* acid hydrolysis of the Hf–N bond by aqueous H3O⁺ in the Hf(OH)3-NHHf(OH)3 cluster model of an oxidized hafnium nitride surface, 3 additional explicit water molecules, 1 M etchant, hydrolysis: ωB97M-V/SMD//B3LYP-D4 (remark: this method missed its lab check; the vibrations don't confirm a saddle; includes the metal's uptake of water; the metal may hold too few waters; forms with a further bridge, which can be much lower, were left out) transition-state electronic energy for Hf–N bond cleavage relative to separated reactants -219.4 kJ mol⁻¹
* Ge(GeH3)3-GeH3 as a germanium cluster model, Ge-Ge bond oxidized by CH3CO3H(aq) with HF(aq), extra explicit H2O: 3, etchant: 1 M and preassociated, oxidation: single-step: ωB97M-V/SMD//B3LYP-D4 (remark: this method missed its lab check; probably too high, as this functional overestimates saddles with a long O-O bond) electronic energy of the transition state relative to the separated reactants (2 Ge-O bonds form, Ge-Ge breaks and O-O breaks) 98.3 kJ/mol
* the aqueous cleavage of the Si-Br bond of Si(SiH3)3-Br (a cluster model of silicon after a halogen's etch) by OH⁻, 1 further explicit water, etchant at 1 mol/L, direct path with no adduct: ωB97M-V/SMD//B3LYP-D4 (remark: this method missed its lab check; no saddle was found, so a constrained structure stands in for it; with so few waters the separated reactants lie too high, so the etchant seems too reactive) TS ΔEel vs. isolated reactants (Si-O forming, Si-Br breaking, H transfer) -19.1 kJ mol⁻¹
* aqueous oxidation of the Ge-H bond of GeH3-H by peracetic acid with HF, extra explicit H2O: 3, etchant: 1 M and preassociated, oxidation: single-step: ωB97M-V/SMD//B3LYP-D4 (remark: this method missed its lab check; probably too high, as this functional overestimates saddles with a long O-O bond) electronic energy of the transition state relative to the separated reactants (Ge-O forms, H-O forms, Ge-H breaks, O-O breaks and H transfer) 102.3 kJ/mol